DFT results

Task: estimate the DFT-r2SCAN result for Ge GB diffusion in fcc Al (along the Σ7 (321)[-111] symmetric tilt GB) (remark: this method missed its lab check).
Answer: energy of substitutional Ge relative to the lowest-energy Ge configuration there 0.00 eV, ΔE(Ge_Al–V_Al) vs. the lowest-energy Ge configuration there 0.29 eV and Ge interstitial(cy) energy relative to the Ge ground-state configuration there 0.30 eV